Calculated properties

## rutile GeO2 (P42/mnm), Ga on Ge's site next to Ga on Ge's site, charge 0, spin 1, about Cs symmetry, nucleus: O with 3 Ge at 1.89 to 1.90 Å, 4.9 Å from the atom with the most spin, mean of 2 alike
HSE06 results
isotropic hyperfine interaction with the oxygen-17 nucleus: -2.22 MHz
axial component of the ¹⁷O hyperfine tensor, (A∥ − A_iso)/2: -2.90 MHz
¹⁷O C_Q: 7.72 MHz
quadrupolar asymmetry parameter η_Q: 0.17
Voronoi spin population of the atom: 0.029 electrons
l = 0 projected spin population in the atom's PAW sphere: 0.001 electrons

## O-site N with added H close to the a-HfO2/a-InGa3Zn2O8 interface, depth in a-InGa3Zn2O8 = 0.6 Å, relative to interface 1
HSE06 results
remark: one site in one model; the passivant doesn't stay bonded at the defect
net spin magnetic moment in charge state +3: 1 μ_B
largest local magnetic moment by Hirshfeld analysis, on N, charge state +3: 0.60 μ_B

## thermal ALD of MoSi2 on Si-terminated hexagonal MoSi2(10-11) from Mo(N(CH3)2)4, then SiH4, then H2, doses: 10 Pa for 2 s then 100 Pa for 10 s then 100 Pa for 10 s, with 5 s purges
a mean-field microkinetic model on r²SCAN+rVV10//rev-vdW-DF2 (worse than guessing on published processes) results
remark: this model missed its lab check; growth from the precursor alone may be false; the model has no sink for the precursor's carbon, so any that stays limits growth; saturation is unsure, as dense layers rebuild the surface; unlimited, CVD-like growth from an endless supply of gas, off the film's composition, with solid MoC favoured
net Mo deposition per ALD cycle at 400 °C: 120000 atoms/nm²
net Si deposition per ALD cycle at 400 °C: 12000 atoms/nm²

## bare NiAl(110), ordered monolayer of the phosphonic acid C10H6F17O3P (R-PO(OH)2 → RPO3H* + ½ H2, R = 1H,1H,2H,2H-perfluorodecyl), 2.89 molecules per nm², 1 per cell
rev-vdW-DF2 results
total number of gauche linkages in the tails: 0 per cell
mean number of adsorbate–substrate bonds: 2 per molecule
mean bond length between adsorbate O and surface Al: 1.90 Å

## reaction Rh(EtCp)(cod)* → Rh(cyclo[CCH2CH2CHCHCH2CH2CH])(EtCp)* + H* on Rh(211), cod: 1,5-cyclooctadiene
rev-vdW-DF2 results
remark: this method missed its lab check; an adsorbate's ring lies on the surface, and has nearly left its metal
activation energy from the adsorbed reactant: 0.47 eV

## NbN (Fm-3m), in uniaxial strain normal to (110), lateral lattice held
PBEsol results
remark: in r2SCAN the structure is unstable, or nearly so, even before it's strained
true stress at 36% tensile strain: 51.4 GPa
true stress at 39% tensile strain: 51.1 GPa
true stress at 42% tensile strain: 50.6 GPa
true stress at 45% tensile strain: 49.9 GPa

## gas-phase dissociative electron attachment e⁻ + TiCl2(OMe)2 → TiCl2(OMe) + OCH3⁻
CCSD(T)//ωB97X-D3(BJ) results
remark: not checked against measurements; some of this molecule's thresholds have a large triples correction
thermodynamic energy threshold E_thr at 0 K: 2.70 eV

## antiparallel bilayer of WS2 on MoS2 sliding from AbA BaB to AbA CbC stacking, stacking listed bottom to top, anions in uppercase, layers strained to a common in-plane lattice constant
optB86b-vdW results
remark: not checked against measurements
peak interfacial shear stress for layers sliding out of the AbA BaB configuration: 570 MPa

## H3PO4-induced splitting of Sn(OH)F2-OSn(OH)3 (SnO2 model cluster) at its Sn–O bond under aqueous conditions, extra explicit waters: 3, etchant: 1 M, path: new group binds to the metal first
ωB97M-V/SMD//B3LYP-D4 results
remark: this method missed its lab check; no saddle was found, so a constrained structure stands in for it; includes the metal's uptake of water; the metal may hold too few waters; forms with a further bridge, which can be much lower, were left out
electronic energy change from the isolated reactants to transition state 2 (Sn-O bond dissociation): -195.4 kJ/mol

## bare Ir(111) slab, surface Ir atom (bonded to 9 Ir, and to N of the adsorbate; 0.1 Å above the adsorbate-free surface's top heavy atom) beside intact adsorbed HNEt2, 0.98 nm⁻² coverage
PBEsol ΔSCF on r²SCAN+rVV10 geometries results
remark: its lab check passed, but had no case like this
Ir 4f7/2 core-level binding energy relative to E_F (calibrated against one experimental peak): 60.66 eV
Ir 4f7/2 binding energy shift relative to the substrate peak: -0.14 eV

## alpha-Al2O3 (R-3c), interstitial O next to interstitial O, charge +2, C1 symmetry, atom: the defect's O with the shorter distance to its nearest O, with 1 O and 1 Al as neighbours
r2SCAN results
valence angle ∠(O–O–Al): 104 °

## clean w-ZnO(10-10), ligand transfer O* + BF3 → O-BF2* + F*, which hands F to a top Zn atom (originally bonded to 3 O), surface area of 1.34 nm² per cell
ωB97M-V//r²SCAN+rVV10 results
remark: not checked against measurements; a higher saddle may lie on the way; the saddle covers only part of the step
barrier height for the reverse reaction: 0.12 eV